We ran r2SCAN+rVV10 on a surface In atom (bonded to 4 O, and to Cl of the adsorbate; 0.9 Å below the adsorbate-free surface's top heavy atom; one of 2 alike) beside the adsorbed product of the step MoO2Cl2 → MoO2Cl* + Cl* on clean bixbyite In2O3(111) surface (coverage 0.56 per nm²) (remark: the product may have lower forms) and found that its shortest In–O bond is 2.08 Å, its longest In-O bond distance is 2.11 Å and its In(surface)-Cl(adsorbate) bond distance is 2.70 Å.